DFT results

Crystal; Symmetry; Case; Functional; Remark; ΔE_sub [eV]
ScAgSe2 (scandium silver selenide); R3m; arsenic at the selenium position (6-fold site), site fraction 1/14; PET-MAD-S 1.6 (machine-learned potential); -; 1.42
B20 RuGe; -; tin at the ruthenium position, site fraction 1/16; r2SCAN+rVV10; -; 2.55
LaYSbBi; R3m; arsenic at the antimony position, site fraction 1/7; WC; doubtful: it includes the strain energy of another functional's geometry; -0.56
SnPtGe (tin platinum germanide); F-43m; bismuth at the germanium position, site fraction 1/8; LDA; doubtful: it includes the strain energy of another functional's geometry; 0.79
A15 Ti3Pt; -; palladium at the platinum position, site fraction 1/8; r2SCAN; -; 1.40
orthorhombic magnesium metasilicate perovskite; -; indium at the magnesium position, site fraction 1/8; PBEsol; -; 6.22
Cd2Hg3Se3Te2; Cm; P substituting for Se (site 3 of 3), 1 in 9; AM05; doubtful: it includes the strain energy of another functional's geometry; 1.23
ordered Zr0.5Ti0.5Te2; P2/m; nickel at the titanium position, site fraction 1/4; r2SCAN+rVV10; -; 2.84
Heusler TiCo2Al; Fm-3m; manganese at the titanium position, site fraction 1/8; LDA; doubtful: it includes the strain energy of another functional's geometry; 1.52
thorium(IV) phosphide; I-43d; selenium at the phosphorus position, site fraction 1/16; HSE06; doubtful: it includes the strain energy of another functional's geometry; -0.53
Ti2TeSe6; -; polonium at the tellurium position in a sheet, site fraction 1/5; HSE06; doubtful: it includes the strain energy of another functional's geometry; -0.24
Ca2Au4Zn3Ga; C222; Ni substituting for Au (site 3 of 3), 1 in 12; HSE06; doubtful: it relaxed to a cell whose proportions differ from the given one's by over 8%; 0.47
TaSnS3Se; P3m1; nitrogen at the sulfur position (site 2 of 3), site fraction 1/12; HSE06+D3(BJ); doubtful; 2.54
intermetallic CaYIn6; P4/mmm; lanthanum at the yttrium position, site fraction 1/4; PET-MAD-S 1.6 (machine-learned potential); -; -0.23
RbH3O2; Cmc21; cesium at the rubidium position, site fraction 1/6; r2SCAN; -; 0.07
B2 NiMn; -; tungsten at the manganese position, site fraction 1/16; r2SCAN; -; 2.06
211 MAX phase Ti2AlC; -; nitrogen at the carbon position, site fraction 1/8; MS0; doubtful: it includes the strain energy of another functional's geometry; -2.07
intermetallic Ba2RuIrGa6; Fm-3m; tin at the gallium position, site fraction 1/24; r2SCAN; doubtful: this method may have relaxed the cell to another structure than the given one; -0.24
HfZrTaS6; -; As substituting for S (next to 1 Hf and 2 Zr) in a sheet, 1 in 18; PET-OMat-S (machine-learned potential); -; 2.08
CaGa4O7 (calcium gallium oxide); C2/c; rhodium at the gallium position (site 2 of 2), site fraction 1/8; PBEsol; -; 5.55
Zr3Sn; Pm-3m; In substituting for Sn, 1 in 8; LDA; doubtful: it includes the strain energy of another functional's geometry; 0.40
NaLiPo; P4/nmm; cadmium at the lithium position, site fraction 1/8; r2SCAN+SOC; -; 2.14
intermetallic LaYOs4; F-43m; strontium at the yttrium position, site fraction 1/4; r2SCAN; -; 1.79
intermetallic NbCuAl2; P4/mmm; cobalt at the copper position, site fraction 1/8; MACE-MPA-0 (machine-learned potential); -; 0.22
intermetallic Sc3Pd7; P-1; cadmium at the palladium position (site 4 of 4), site fraction 1/21; HSE06; -; 0.70
intermetallic La5Zn2Sn; I4/mcm; indium at the zinc position, site fraction 1/8; r2SCAN; -; -0.71
β-Mn3Al9Si; -; molybdenum at the manganese position, site fraction 1/6; LDA; doubtful: it includes the strain energy of another functional's geometry; 0.51
Sr2ScPd7P3 (strontium scandium palladium phosphide); I-4m2; barium at the strontium position, site fraction 1/4; r2SCAN; -; 0.51
GST124; R3m; lithium at the germanium position, site fraction 1/4; optB88-vdW; -; -0.90
Nb5Se4 (niobium selenide); I4/m; gallium at the niobium position (7-fold site), site fraction 1/15; r2SCAN; -; 1.86
La10Ge3As3; P-62m; Ga substituting for Ge, 1 in 6; r2SCAN; -; 0.86
Sr3NBi; P63/mmc; oxygen at the nitrogen position, site fraction 1/6; optPBE-vdW; doubtful: it includes the strain energy of another functional's geometry; -3.49